pristine (100) facet of MgO, recoil ejection of Mg from the surface, Mg bonded to 5 O atoms of the slab and 0.04 Å lower than the highest atom, initial velocity along the outward normal, 1.41 nm² supercell, T = 0 K by DFT (r2SCAN) → mean length of its Mg-O bonds to the surface (before the kick) 2.10 Å, initial Bader charge of the Mg recoil atom 1.67 e, mean partial charge from Bader analysis on the oxygen attached to it before momentum transfer -1.67 e